First-principles data

With r²SCAN, we obtain for t-phase HfO₂ (P42/nmc) with 3.12% Pb (cation-site basis) and 1.56% compensating O vacancies (O-site basis) (0 GPa, Hf₃₁PbO₆₃ quasirandom supercell, single configuration) (remark: not checked against measurements; the tetragonal cell is distorted, and is tetragonal only on average) an average high-frequency dielectric constant ε_∞ of 4.77.
Calculations on monoclinic Hf₀.₅Zr₀.₅O₂, space group P21/c, with Ti substituted on 25% of the cation sublattice (0 GPa, Hf₁₂Zr₁₂Ti₈O₆₄ quasirandom supercell, single configuration) with DFT-LDA (remark: not checked against measurements) yield an average high-frequency dielectric constant ε_∞ of 5.69.
Calculations on polar orthorhombic (Pca21) HfO2 with Si on 6.25% of the cation sites, with the dopants filling adjacent cation planes in turn, normal to the polar phase's c axis (stress-free, Hf30Si2O64 cell) with r²SCAN+rVV10 (remark: not checked against measurements) yield an average high-frequency dielectric constant ε_∞ of 4.61.
With HSE, we obtain for P21/c HfO₂ with 3.12% of the cations replaced by Be, charge-balanced by O vacancies at 1.56% site concentration (0 GPa, Hf₃₁BeO₆₃ quasirandom supercell, single configuration) (remark: not checked against measurements) an average high-frequency dielectric constant ε_∞ of 4.20.
Calculations on polar orthorhombic (Pca21) ZrO2 with Gd on 6.25% of the cation sites, Ge on 3.12% of the cation sites and compensating vacancies on 1.56% of the O sites (stress-free, one quasi-random Zr29Gd2GeO63 cell) with r²SCAN (remark: not checked against measurements) yield an average high-frequency dielectric constant ε_∞ of 4.93.
With r²SCAN+rVV10, we obtain for tetragonal (P42/nmc) Hf0.5Zr0.5O2 with Y on 6.25% of the cation sites and compensating vacancies on 1.56% of the O sites (stress-free, one quasi-random Hf15Zr15Y2O63 cell) (remark: not checked against measurements) an average high-frequency dielectric constant ε_∞ of 4.88.
With GGA-PBEsol, we obtain for monoclinic (P21/c) ZrO2 with Cd on 3.12% of the cation sites and compensating vacancies on 1.56% of the O sites (stress-free, one quasi-random Zr31CdO63 cell) (remark: not checked against measurements) an average high-frequency dielectric constant ε_∞ of 5.27.
Calculations on tetragonal (P42/nmc) Hf0.5Zr0.5O2 with Ni on 9.38% of the cation sites and compensating vacancies on 4.69% of the O sites (stress-free, one quasi-random Zr15Hf14Ni3O61 cell) with r²SCAN+rVV10 (remark: not checked against measurements; the tetragonal cell is distorted, and is tetragonal only on average) yield an average high-frequency dielectric constant ε_∞ of 4.90.
With DFT-LDA, we obtain for Te-substituted Pca2₁ ZrO₂, 12.5% of cation sites (0 GPa, Zr₂₈Te₄O₆₄ quasirandom supercell, single configuration) (remark: not checked against measurements) an average high-frequency dielectric constant ε_∞ of 5.83.
With r²SCAN+rVV10, we obtain for polar orthorhombic (Pca21) HfO2 with Zr on 25% of the cation sites, with the dopants filling adjacent cation planes in turn, normal to the polar phase's b axis (stress-free, Hf24Zr8O64 cell) (remark: not checked against measurements) an average high-frequency dielectric constant ε_∞ of 4.82.
With GGA-PBEsol, we obtain for polar orthorhombic (Pca21) ZrO2 with La on 3.12% of the cation sites and Nb on 3.12% of the cation sites (stress-free, one quasi-random Zr30LaNbO64 cell) (remark: not checked against measurements) an average high-frequency dielectric constant ε_∞ of 5.56.
Calculations on the tetragonal polymorph of ZrO₂ (P42/nmc) with 6.25% of its cation sites taken by La and 6.25% by Ta (0 GPa, Zr₂₈La₂Ta₂O₆₄ quasirandom supercell, single configuration) with r²SCAN+rVV10 (remark: not checked against measurements) yield an average high-frequency dielectric constant ε_∞ of 5.09.
With DFT-LDA, we obtain for monoclinic P21/c HfO₂ co-doped with Gd (6.25%) and Nb (6.25%) on the cation sublattice (0 GPa, Hf₂₈Gd₂Nb₂O₆₄ quasirandom supercell, single configuration) (remark: not checked against measurements) an average high-frequency dielectric constant ε_∞ of 5.10.
Calculations on Mo-doped t-HfO₂ (P42/nmc) with 12.5% of cation sites substituted and 6.25% of cation sites vacant for charge compensation (0 GPa, Hf₂₆Mo₄O₆₄ quasirandom supercell, single configuration) with r²SCAN (remark: not checked against measurements; the tetragonal cell is distorted, and is tetragonal only on average) yield an average high-frequency dielectric constant ε_∞ of 4.90.
With r²SCAN, we obtain for vacancy-compensated N-doped tetragonal ZrO₂ (P42/nmc), with N on 6.25% of anion sites and vacancies on 3.12% of O sites (fully relaxed Zr₃₂O₅₈N₄ supercell) (remark: not checked against measurements) an average high-frequency dielectric constant ε_∞ of 5.30.
With r²SCAN+rVV10, we obtain for t-phase ZrO₂ (P42/nmc) with 9.38% Ba (cation-site basis) and 4.69% compensating O vacancies (O-site basis) (0 GPa, Zr₂₉Ba₃O₆₁ quasirandom supercell, single configuration) (remark: not checked against measurements; the tetragonal cell is distorted, and is tetragonal only on average) an average high-frequency dielectric constant ε_∞ of 4.95.
Calculations on the tetragonal polymorph of HfO₂ (P42/nmc) with 12.5% of its cation sites taken by Y and 12.5% by Nb (0 GPa, Hf₂₄Y₄Nb₄O₆₄ quasirandom supercell, single configuration) with GGA-PBEsol (remark: not checked against measurements; the tetragonal cell is distorted, and is tetragonal only on average) yield an average high-frequency dielectric constant ε_∞ of 5.26.
With r²SCAN+rVV10, we obtain for polar orthorhombic (Pca21) Hf0.5Zr0.5O2 with Gd on 6.25% of the cation sites, Ce on 3.12% of the cation sites and compensating vacancies on 1.56% of the O sites (stress-free, one quasi-random Zr15Hf14Gd2CeO63 cell) (remark: not checked against measurements) an average high-frequency dielectric constant ε_∞ of 4.91.
With DFT-LDA, we obtain for tetragonal (P42/nmc) ZrO2 with S on 6.25% of the anion sites (fully relaxed Zr₃₂O₆₀S₄ supercell) (remark: not checked against measurements; the tetragonal cell is distorted, and is tetragonal only on average) an average high-frequency dielectric constant ε_∞ of 5.92.
With r²SCAN, we obtain for HfO₂ (polar orthorhombic, No. 29) doped with La and Nb on 3.12% and 3.12% of the cation sites respectively (0 GPa, Hf₃₀LaNbO₆₄ quasirandom supercell, single configuration) (remark: not checked against measurements) an average high-frequency dielectric constant ε_∞ of 4.76.
With GGA-PBEsol, we obtain for polar orthorhombic (Pca21) HfO2 with La on 3.12% of the cation sites, Sc on 3.12% of the cation sites and compensating vacancies on 1.56% of the O sites (stress-free, one quasi-random Hf30LaScO63 cell) (remark: not checked against measurements) an average high-frequency dielectric constant ε_∞ of 5.12.
With HSE, we obtain for polar orthorhombic (Pca21) ZrO2 with Ta on 12.5% of the cation sites and compensating vacancies on 3.12% of the cation sites (stress-free, one quasi-random Zr27Ta4O64 cell) (remark: not checked against measurements) an average high-frequency dielectric constant ε_∞ of 4.72.
Calculations on monoclinic P21/c ZrO₂ co-doped with Y (12.5%) and W (6.25%) on the cation sublattice (0 GPa, Zr₂₆Y₄W₂O₆₄ quasirandom supercell, single configuration) with DFT-LDA (remark: not checked against measurements) yield an average high-frequency dielectric constant ε_∞ of 5.35.
With r²SCAN+rVV10, we obtain for Ce-doped t-ZrO₂ (P42/nmc, 12.5% Ce on cation sites) (polar-phase (111) in-plane lattice, ε_∥ = 0%, this phase in its lowest-energy epitaxial orientation, single quasirandom Zr₂₈Ce₄O₆₄ supercell) (remark: not checked against measurements) an average high-frequency dielectric constant ε_∞ of 5.35.
With r²SCAN, we obtain for monoclinic P21/c HfO₂ co-doped with Y (3.12%) and Ta (3.12%) on the cation sublattice (0 GPa, Hf₃₀YTaO₆₄ quasirandom supercell, single configuration) (remark: not checked against measurements) an average high-frequency dielectric constant ε_∞ of 4.56.
With r²SCAN, we obtain for tetragonal (P42/nmc) Hf0.5Zr0.5O2 with Si on 6.25% of the cation sites (clamped to the polar phase's (001) plane at +2% biaxial strain, in its own lowest orientation, one quasi-random Hf15Zr15Si2O64 cell) (remark: not checked against measurements; the tetragonal cell is distorted, and is tetragonal only on average) an average high-frequency dielectric constant ε_∞ of 4.65.
Calculations on P42/nmc-phase ZrO₂ whose cation sites are 6.25% La and whose anion sites are 3.12% H (0 GPa, Zr₃₀La₂O₆₂H₂ quasirandom supercell, single configuration) with r²SCAN+rVV10 (remark: not checked against measurements) yield an average high-frequency dielectric constant ε_∞ of 5.09.
Calculations on Mn-doped polar orthorhombic Hf₀.₅Zr₀.₅O₂ (Pca2₁) with Mn on 3.12% of cation sites and charge-compensating vacancies on 1.56% of O sites (0 GPa, Zr₁₆Hf₁₅MnO₆₃ quasirandom supercell, single configuration) with DFT-LDA (remark: not checked against measurements) yield an average high-frequency dielectric constant ε_∞ of 5.37.
Calculations on tetragonal (P42/nmc) HfO2 with Sc on 9.38% of the cation sites and P on 9.38% of the cation sites (stress-free, one quasi-random Hf26Sc3P3O64 cell) with HSE (remark: not checked against measurements; the tetragonal cell is distorted, and is tetragonal only on average; the cell is held, and may deform if free) yield an average high-frequency dielectric constant ε_∞ of 4.23.
With r²SCAN, we obtain for t-phase HfO₂ (P42/nmc) with 6.25% Er (cation-site basis) and 1.56% compensating O vacancies (O-site basis) (polar-phase (111) in-plane lattice, ε_∥ = -2%, this phase in its lowest-energy epitaxial orientation, single quasirandom Hf₃₀Er₂O₆₃ supercell) (remark: not checked against measurements; the tetragonal cell is distorted, and is tetragonal only on average) an average high-frequency dielectric constant ε_∞ of 4.61.
With HSE, we obtain for polar orthorhombic (Pca21) HfO2 with Al on 12.5% of the cation sites, Ce on 6.25% of the cation sites and compensating vacancies on 3.12% of the O sites (stress-free, one quasi-random Hf26Al4Ce2O62 cell) (remark: not checked against measurements; the polar phase is strongly distorted) an average high-frequency dielectric constant ε_∞ of 4.32.
Calculations on Y,Ce-codoped polar orthorhombic (Pca2_1) ZrO₂ with Y on 12.5% and Ce on 6.25% of the cation sites and compensating vacancies on 3.12% of the O sites (0 GPa, Zr₂₆Y₄Ce₂O₆₂ quasirandom supercell, single configuration) with r²SCAN+rVV10 (remark: not checked against measurements; the polar phase is strongly distorted) yield an average high-frequency dielectric constant ε_∞ of 5.01.